Within HSE06 hybrid DFT, a missing indium atom in bixbyite diindium trioxide (space group Ia-3) (charge 0, spin 1/2, on the In site with 6 O at a mean 2.19 Å, about C2 symmetry, nucleus: In with 6 O at 2.07 to 2.28 Å, 4.43 Å from the atom with the most spin, mean of 2 alike) (remark: the isotropic part lacks core polarization) is found to have an isotropic ¹¹⁵In hyperfine coupling a of -2.07 MHz and an axial ¹¹⁵In hyperfine coupling b (A∥ = a + 2b) of 0.15 MHz.